Formula, Symmetry, System, Functional, Remark, Result
Na2SrAsF, P4/mmm, -, DFT-PBEsol, doubtful, mean electronic relative permittivity 10.38; long-wavelength refractive index (mean over directions) 3.222
CaLaPt, Cmcm, -, DFT-HSE06, -, density of states within about 0.2 eV of the Fermi level 0.637 states/eV per atom
Ga2SeTe2, Imm2, -, DFT (LDA), -, mean electron mass 0.26 electron masses
HfTiWPd, P4mm, -, DFT-PBEsol, -, lowest optical phonon at the zone centre (negative if imaginary) 115.7 cm⁻¹; resistivity from phonons at 300 K (in the basal plane) 15.91 μΩ cm; resistivity from phonons at 300 K (along c) 25.02 μΩ cm; electron-phonon coupling constant λ 0.369; electrons' mean free path at 300 K 7.048 nm
Cd3HgSTe3, P3m1, "-1.5% strain along [11-20], no Poisson relaxation", DFT-r2SCAN, -, mean distance to the nearest neighbour 2.715 Å; shortest distance from Hg to its first shell of neighbours 2.801 Å; longest distance from Hg to its first shell of neighbours 2.817 Å
Ag2CdSnSTe3, Cm, -, r2SCAN+SOC, doubtful: it includes the strain energy of another functional's geometry, energy of formation -0.3 eV per atom
ScSn, Cmcm, -, TM, -, volume 23 Å³ per atom
FeCo4Zn3, P4/mmm, -, DFT-PBEsol, -, lowest optical phonon at the zone centre (negative if imaginary) 112.0 cm⁻¹